At the DFT-PBEsol level, an ordered In₀.₅Ga₀.₅TlSe₂(110) slab (space group #10) (thickness t = 13.6 Å) shows an E_vac − E_VBM of 4.70 eV.

At the DFT-HSE06 level, the (010) surface of YSc2AlN4 (space group Cm) (7.9 Å film) shows an E_vac − E_VBM of 3.76 eV.

According to DFT-PBE, a Cs₂NaScF₆(110) slab (space group #225) (thickness t = 9.1 Å) has an E_vac − E_VBM of 7.41 eV.

At the DFT-PBE level, the (0001) surface of hexagonal LaCl3 (space group P63/m) (4.4 Å film) shows an E_vac − E_VBM of 8.25 eV.

At the vdW-DF-cx level, an ordered Ge₀.₅Si₀.₅O₂(010) slab (space group #14) (thickness t = 6.5 Å) shows an E_vac − E_VBM of 8.63 eV.

According to DFT-HSE06, the (11-20) surface of MgCdS2 (space group P3m1) (8.2 Å film) has an E_vac − E_VBM of 7.02 eV.

At the DFT-PBEsol level, an alpha-cesium hydrogen difluoride(100) slab (space group #140) (thickness t = 12.2 Å) shows an E_vac − E_VBM of 7.55 eV.

At the DFT (LDA) level, a sheet of LiOH (space group P4/nmm) (3 layers) shows an E_vac − E_VBM of 5.04 eV.

According to DFT-PBEsol, the (010) surface of HfO2 (space group P21212) (5.1 Å film) has an E_vac − E_VBM of 4.88 eV.

According to PBE+D3, an InAlS₃(10-10) slab (space group #148) (thickness t = 3.7 Å) has an E_vac − E_VBM of 6.40 eV.

At the RPBE+D3+U level, an isolated sheet of zinc dichloride (ZnCl₂) (space group #166) (2L) shows an E_vac − E_VBM of 7.89 eV.

At the HSE06@PBE level, a film with its surfaces parallel to the (11-20) planes of caesium oxide (Cs₂O) (~8 Å thick, outermost Cs replaced by K) shows an E_vac − E_VBM of 3.00 eV.

At the DFT-PBE level, a wurtzite boron phosphide(11-20) slab (space group #186) (thickness t = 4.8 Å) shows an E_vac − E_VBM of 5.75 eV.

According to HSEsol, a zinc-blende Si₀.₅Ge₀.₅(110) slab (9.9 Å layer with hydrogen surface passivation) has an E_vac − E_VBM of 4.98 eV.

According to RPBE, the (110) surface of PbCl2 (space group Fm-3m) (12.2 Å film) has an E_vac − E_VBM of 6.41 eV.

At the DFT (LDA) level, a WZ indium(III) phosphide(10-10) slab (thickness t = 7.1 Å) shows an E_vac − E_VBM of 5.32 eV. As measured, InP (F-43m) has an ionisation energy of 5.7 eV (photoemission threshold).

According to HSEsol, a wurtzite aluminum nitride(10-10) slab (space group #186) (thickness t = 8.1 Å) has an E_vac − E_VBM of 6.52 eV. Measurements on AlN (P63mc) find an ionisation energy of 9.5 eV (air-exposed epitaxial film, unchanged after sputter and anneal, synchrotron ARUPS).

According to HSE06@PBE, an isolated sheet of HfSeS (space group #156) (4L) (remark: doubtful) has an E_vac − E_VBM of 6.06 eV.

At the DFT-PBEsol level, a MgAgAs-type LuAuSn(110) slab (thickness t = 4.6 Å) shows an E_vac − E_VBM of 3.89 eV.

According to r2SCAN+rVV10, an isolated sheet of GST124 (GeSb₂Te₄) (space group #160) (2L) (remark: doubtful) has an E_vac − E_VBM of 4.22 eV.

At the AM05 level, the (11-20) surface of InGaAl2N4 (space group P3m1) (4.9 Å film) shows an E_vac − E_VBM of 5.16 eV.

According to PBE+D3(BJ), an isolated sheet of 3R-molybdenum diselenide (1 monolayer) has an E_vac − E_VBM of 5.29 eV.

According to DFT-PBEsol, a film with its surfaces parallel to the (001) planes of titania (TiO₂) (~9 Å thick, outermost O replaced by Se) has an E_vac − E_VBM of 6.66 eV.

According to DFT-PBE, an isolated sheet of ordered Zr₀.₅Ti₀.₅NCl (space group #25) (2L) (remark: doubtful) has an E_vac − E_VBM of 5.96 eV.

At the DFT-PBE level, the (100) surface of lanthanum silver oxysulfide (LaAgOS) (space group #129) (thickness t = 4.1 Å) shows an E_vac − E_VBM of 4.78 eV.

At the DFT-PBE level, a MgZn₂S₂Se(100) slab (space group #119) (thickness t = 4.0 Å) shows an E_vac − E_VBM of 5.94 eV.

At the DFT-PBE level, the (110) surface of rock-salt LiCl (space group Fm-3m) (19.7 Å film) shows an E_vac − E_VBM of 6.71 eV.

At the SCAN level, an isolated sheet of BiSbSeTe₂ (space group #11) (2L) shows an E_vac − E_VBM of 4.98 eV.

According to DFT-r2SCAN, an isolated sheet of BiSbTe₃ has an E_vac − E_VBM of 5.41 eV.

At the DFT-PBEsol level, an ordered ZnS₀.₇₅Te₀.₂₅(11-20) slab (space group #156) (thickness t = 3.9 Å) shows an E_vac − E_VBM of 5.94 eV.

At the r2SCAN+rVV10 level, an ordered Ge₀.₂₅Si₀.₇₅(11-20) slab (space group #160) (15.5 Å layer with hydrogen surface passivation) shows an E_vac − E_VBM of 4.66 eV.

According to DFT-PBE, the (100) surface of magnesium niobate (MgNb₂O₆) (space group #113) (thickness t = 9.5 Å) has an E_vac − E_VBM of 7.74 eV.